## Co₄Sr₃BaF₁₆ [Cm]
DFT (r2SCAN) results
net magnetic moment: 0.50 μB/atom

## FeVCa₂O₅ [Cc]
PBE+U results
net magnetic moment: 0.00 μB/atom

## PtFe₂Mn [P6̄m2]
DFT (r2SCAN) results
net magnetic moment: 2.49 μB/atom

## CoPd5Br2, sheet
DFT (PBEsol) results
net magnetic moment: 0.53 μB/atom

## chromium germanium telluride, two-dimensional (2D) nanosheet, -2.4% biaxial strain in its plane
DFT (PBE) results
remark: doubtful: the k-mesh, or the interpolation on it, may be too coarse
net magnetic moment: 0.58 μB/atom

## Heusler MnCo₂Ti, +1.2% shear strain between [110] and [001]
DFT (LDA) results
net magnetic moment: 1.25 μB/atom

## CdCl2-type nickel chloride, -1.5% biaxial strain in the (0001) plane
DFT (r2SCAN) results
net magnetic moment: 0.67 μB/atom

## NbHf₂TiO₈ [Pmmm]
SCAN results
net magnetic moment: 0.03 μB/atom

## HfNi12Ga3 [P4/mmm]
DFT (LDA) results
remark: doubtful
net magnetic moment: 0.00 μB/atom

## MnCoLuO₄ [R3m], -3% biaxial strain in the (0001) plane
WC results
net magnetic moment: 0.97 μB/atom

## CsCl-type FeCo
AM05 results
net magnetic moment: 2.22 μB/atom
experiment: saturation moment per atom = 2.4 μB (nearly complete atomic order)

## La2RuAlO6 [P4/mmm]
DFT (PBE) results
net magnetic moment: 0.08 μB/atom